Compound & Space group & System & Theory & Result & experiment \\
\hline
hexagonal TiC & P$\bar{6}$m2 & - & GW (G₀W₀@PBEsol) & electronic density of states near the Fermi level (within about 0.2 eV) 0.183 states/eV per atom; Fermi velocity averaged over the Fermi surface 2.788 10⁵ m/s & - \\
hexagonal AlFe$_{6}$Si & P$\bar{6}$m2 & - & WC & electronic density of states near the Fermi level (within about 0.2 eV) 0.800 states/eV per atom; spin polarization ratio near the Fermi energy -18.87 %; maximum spin magnetic moment on a single atom 2.088 μB & - \\
Fe2YO & Imma & - & GGA-PBEsol & electronic density of states near the Fermi level (within about 0.2 eV) 0.542 states/eV per atom; spin polarization ratio near the Fermi energy -43.55 %; maximum spin magnetic moment on a single atom 0.980 μB & - \\
cubic Ru$_{7}$Rh & Fm$\bar{3}$m & - & LDA & electronic density of states near the Fermi level (within about 0.2 eV) 0.971 states/eV per atom & - \\
orthorhombic Ni$_{2}$Se & Cmcm & - & vdW-DF-cx & electronic density of states near the Fermi level (within about 0.2 eV) 1.171 states/eV per atom & - \\
TaCr4Al3 & P4/mmm & - & rSCAN & electronic density of states near the Fermi level (within about 0.2 eV) 0.361 states/eV per atom; spin polarization ratio near the Fermi energy -57.82 %; maximum spin magnetic moment on a single atom 3.028 μB & - \\
rhombohedral Nb$_{4}$TaP$_{5}$ & R$\bar{3}$m & under 6 GPa pressure & r²SCAN & electronic density of states near the Fermi level (within about 0.2 eV) 0.686 states/eV per atom & - \\
trigonal Al$_{4}$CuNi & P3m1 & - & TPSS & electronic density of states near the Fermi level (within about 0.2 eV) 0.340 states/eV per atom & - \\
cubic Ni$_{2}$Sc & Fd$\bar{3}$m & under 5 GPa pressure & LDA (VWN) & electronic density of states near the Fermi level (within about 0.2 eV) 0.693 states/eV per atom & - \\
Nb2ReS4Se2 & P3m1 & - & v2-sregTM & electronic density of states near the Fermi level (within about 0.2 eV) 0.777 states/eV per atom; maximum spin magnetic moment on a single atom 0.490 μB & - \\
trigonal Zn$_{2}$Ni$_{2}$NbTi & P$\bar{3}$m1 & +1.5% biaxial strain in (0001), no Poisson relaxation & r²SCAN & electronic density of states near the Fermi level (within about 0.2 eV) 0.481 states/eV per atom; E$_{strain}$ 6.861 meV per atom; avg. in-plane stress (+ = tension) 5.797 GPa & - \\
rhombohedral MnLaP$_{2}$ & R$\bar{3}$m & - & optB88-vdW & electronic density of states near the Fermi level (within about 0.2 eV) 0.742 states/eV per atom; Fermi velocity averaged over the Fermi surface 3.293 10⁵ m/s; spin polarization ratio near the Fermi energy -11.66 %; maximum spin magnetic moment on a single atom 2.897 μB & - \\
Nb3Al2 & P4/mbm & at 10 GPa & GGA-PBEsol & electronic density of states near the Fermi level (within about 0.2 eV) 0.381 states/eV per atom & - \\
cubic InMn$_{4}$Zr & F$\bar{4}$3m & spin-parallel state & TASK & electronic density of states near the Fermi level (within about 0.2 eV) 0.789 states/eV per atom; spin polarization ratio near the Fermi energy -35.66 %; maximum spin magnetic moment on a single atom 3.388 μB & - \\
trigonal Co$_{2}$Fe$_{3}$ & P$\bar{3}$m1 & -1.5% (0001) biaxial strain & BEEF-vdW & electronic density of states near the Fermi level (within about 0.2 eV) 0.626 states/eV per atom; spin polarization ratio near the Fermi energy -58.48 %; maximum spin magnetic moment on a single atom 2.731 μB & - \\
URhAl & P-62m & - & HSE06 & electronic density of states near the Fermi level (within about 0.2 eV) 0.464 states/eV per atom; spin polarization ratio near the Fermi energy 10.87 %; maximum spin magnetic moment on a single atom 1.983 μB & ordered moment 0.94 μB (ZrNiAl type, for U, polarized neutron diffraction) \\